Calculated properties

compound  system  functional  remark  result
Ga_Hf near the a-HfO₂/a-In₃GaZn₂O₈ interface  1.9 Å from interface 1 in a-HfO₂, coordinated by 8 O  TASK  one site in one model; a metastable level in HSE06; includes a wider rearrangement of the stack; involves a charge at which the stack's own anions bond to each other; not converged with the cell's size; the same calculation in HSE06 missed its lab check  +1/0 trap level above the valence band edge of amorphous In₃GaZn₂O₈ 0.50 eV
O-site N with added H close to the a-Al₂O₃/a-In₃GaZn₂O₈ interface  a-In₃GaZn₂O₈ side of interface 1, d = 2.4 Å  HISS  one site in one model; a metastable level in HSE06; the glass itself may hold the carrier; the passivant doesn't stay bonded at the defect; includes a wider rearrangement of the stack; its depth differs with its charge; the same calculation in HSE06 missed its lab check  +5/+4 trap level above the valence band edge of amorphous In₃GaZn₂O₈ 2.61 eV